Calculated properties

Within RPBE//rev-vdW-DF2, NH* on Al/Ni-terminated NiAl(110) precovered with 10.7 O*/nm² (A = 0.94 nm²) (remark: the same calculation in rev-vdW-DF2 missed its lab check on clean surfaces; the surface itself rearranges; the layer rearranges into a higher form than its reference, and a lower one may exist) is found to have a formation energy ΔE$_f$ with respect to gaseous NH$_3$ and H$_2$ of 0.43 eV and a change in adsorbate binding energy from the clean surface (positive = weakened, negative = strengthened) of 0.25 eV.
The substitutional-interstitial Cu-O pair (Cu on the Al site) in cubic Al (aluminum) (Fm-3m, #225) (supercell size: 108 sites) was studied in r²SCAN, where its Cu–O distance in the lowest-energy configuration found equals 3.33 Å.
a regular Si-Si bond with added F near the interface of Si4O5N2 on Si(001) (1.0 Å into the Si from interface 1) was studied in HISS (remark: one site in one model; the defect moves or rebonds away from this site; the same calculation in HSE06 missed its lab check), where its trap energy E$_T$ − E$_V$ for the +1/0 transition, referenced to the Si valence band equals 1.24 eV and its trap energy E$_T$ − E$_V$ for the 0/-1 transition, referenced to the Si valence band equals 1.40 eV.
A nitrogen interstitial paired with an oxygen interstitial in Si (silicon) (charge +1, Cs symmetry, local vibrational mode: the 6th highest of 6) was studied in r²SCAN, where its proportion of the vibrational mode's kinetic energy localised on the oxygen of the defect equals 0.33, its fraction of the mode's kinetic energy on a Si atom 1.75 Å from the defect's N atom equals 0.17, its fraction of the mode's kinetic energy on a Si atom 1.74 Å from the defect's N atom equals 0.10, its fraction of the mode's kinetic energy on a Si atom 1.78 Å from the defect's O atom equals 0.09, its fraction of the mode's kinetic energy on a Si atom 1.72 Å from the defect's N atom equals 0.07 and its proportion of the vibrational mode's kinetic energy localised on the nitrogen of the defect equals 0.02.
the reaction Ru(C2H5)Cp(CO)2* + O* → Ru(C2H5)Cp(CO)* + CO2* on Ru(0001) was studied in harmonic transition-state theory on optB88-vdW//rev-vdW-DF2 (remark: the same calculation in rev-vdW-DF2 missed its lab check on barriers; the saddle is only one stage's, and another may be higher; DFT didn't follow the whole path), where its log₁₀(k$_1$/s⁻¹), forward step, per site with θ = 1 for each adsorbed reactant, T = 200 °C equals -3.8, its log₁₀(k$_1$/s⁻¹), forward step, per site with θ = 1 for each adsorbed reactant, T = 300 °C equals -0.9, its log₁₀(k$_1$/s⁻¹), forward step, per site with θ = 1 for each adsorbed reactant, T = 400 °C equals 1.1 and its log10 of the site-normalized backward rate constant in s⁻¹ at unit coverages, 300 °C equals 5.9.
Within r²SCAN, F impurity at the Sigma 3 (112) symmetric tilt boundary about [1-10] in bcc Mo (solute at its minimum-energy site, area per solute 0.73 nm²) is found to have a shortest F-Mo distance from the solute of 2.09 Å, a F solute charge from Bader analysis of -0.83 e and a F solute Voronoi volume of 10.9 Å3.
Within r2SCAN+rVV10//rev-vdW-DF2, C2H6 adsorbed on Ir(111) (remark: the same calculation in rev-vdW-DF2 missed its lab check) is found to have an adsorption energy (negative values indicate binding) of -0.36 eV and a formation energy ΔE$_f$ with respect to gaseous CH$_4$ and H$_2$ of 0.44 eV.
The reaction S (adatom) + Si (top layer) → S (top layer) + Si (adatom) (an adatom's exchange into the top layer) on clean strained Si(001)-(2×1), ε$_∥$ = −3.0% (surface supercell of 2.22 nm²) was studied in r2SCAN+rVV10, where its ΔZPE‡ equals -0.04 eV and its ZPE contribution to the reaction energy ΔE equals -0.03 eV.
Within PBEsol at r2SCAN's lattice, a substitutional carbon impurity at the oxygen site paired with a hydrogen interstitial in m-zirconium dioxide (charge +1, at a 3-fold site of O, C1 symmetry, local vibrational mode: the 2nd highest of 3, a bend or wag of H across its bond to C) is found to have a harmonic wavenumber of 1314 1/cm.
Within HSE06 on r2SCAN geometries, B on C's site at the Si core of the Frank partial of vacancy type in SiC (P63mc) (4H polytype, Burgers vector 1/4[0001], line along ⟨11-20⟩, fault plane (0001), lowest core structure found, one defect per 12.3 Å of line) (remark: not checked against measurements) is found to have a most stable charge state at the dislocation core with the Fermi level at mid-gap of -1 e, an equilibrium charge state q in the bulk for E$_F$ = E$_{VBM}$ + E$_g$/2 of -1 e, a +1/0 charge-state transition energy at the dislocation core, referenced to the bulk valence band edge of 0.85 eV, a 0/-1 charge-state transition energy at the dislocation core, referenced to the bulk valence band edge of 0.94 eV, a (+1/0) transition level above the bulk valence band maximum for the defect in bulk material of 0.01 eV and a (0/-1) transition level above the bulk valence band maximum for the defect in bulk material of 0.59 eV.
Within one-shot HSE06 on r2SCAN+rVV10 orbitals and geometries, a free-standing (100) film of 6 cation layers cut from θ (C2/m) Al2O3 (indexed on a 11.8 × 2.9 × 5.6 Å cell, 2×1 cell, with 1 × (O replaced by 2 F) on each face per 33 Å² cell) (remark: this method missed its lab check; the k-mesh can miss a band edge) is found to have a bulk-referenced ionization potential (average of the two surfaces) of 10.25 eV.
the aqueous cleavage of the Si-Si bond of SiH-Si at a corner of a ten-atom cage cut from silicon and capped with H, as on a (111) face (a cluster model of silicon) by HF2⁻ (3 further explicit waters, etchant at 1 mol/L, associative path) was studied in ωB97M-V/SMD//B3LYP-D4 (remark: this method missed its lab check), where its ΔE$_{el}$(separated reactants → reactant complex) equals -24.7 kJ/mol, its electronic energy of the first transition structure (Si–F formation accompanied by 2 H transfers) measured from the reactants at infinite separation equals 14.4 kJ/mol, its electronic energy of INT (adduct) relative to infinitely separated reactants equals 2.8 kJ/mol, its electronic energy of the second transition state relative to the separated reactants (Si-Si breaks and H transfer) equals 67.2 kJ/mol and its electronic energy change from the isolated reactants to the product complex equals -98.8 kJ/mol.
Within r2SCAN+rVV10//rev-vdW-DF2, adsorbed OH on Si-terminated PtSi(011), with lattice axes ordered b < a < c (A = 1.58 nm²) (remark: not checked against measurements; the surface itself rearranges; may be far too high, as forms that rebuild the surface were set aside) is found to have an average formation energy per adsorbate at a coverage of 6.3 nm⁻², relative to gas-phase H$_2$O and H$_2$ of -1.51 eV and an average formation energy per adsorbate at a coverage of 11.4 nm⁻², relative to gas-phase H$_2$O and H$_2$ of -1.06 eV.
A gold vacancy in monoclinic AlAu (P2$_1$/m, #11) (cell_angle_beta 92) was studied in r²SCAN (remark: not checked against measurements; a lower path may exist), where its migration volume ΔV$_m$ along [010] equals 2.0 Å3, its Vineyard prefactor for migration along b equals 9.1 THz and its absolute value of the imaginary vibrational frequency of the transition state for the hop along b equals 1.5 THz.
near-interfacial V_O defect with one H atom added, a-Al$_2$O$_3$ on a-SiO$_2$ (a-Al$_2$O$_3$ side of interface 1, d = 0.6 Å) was studied in HSE06 (remark: one site in one model; a lower structure may be missing; the passivant doesn't stay bonded at the defect; includes a wider rearrangement of the stack; an unsure charge correction; its depth differs with its charge; not checked against measurements), where its detachment energy of hydrogen as a free atom when the Fermi level lies at the valence band edge of amorphous Al$_2$O$_3$ equals 4.97 eV.
Within r2SCAN with semicore states, an O atom (bonded to 2 In and 2 Zn at 2.06 to 2.16 Å) in amorphous InGaZnO_x (In/Ga/Zn molar ratio 2/1/1) (defect-free, melt-quenched sample 2) (remark: such values missed their lab check; a learned potential made the glass) is found to have an electric quadrupole coupling constant C_Q of the O-17 nucleus of -2.29 MHz.